First-principles data

According to DFT (LDA), orthorhombic Zr2AgIn in Cmmm (same cell size and shape as Zr2ZnIn) has a density of states within about 0.2 eV of the Fermi level of 0.928 states/eV per atom and a mean Fermi velocity of 4.104 10⁵ m/s.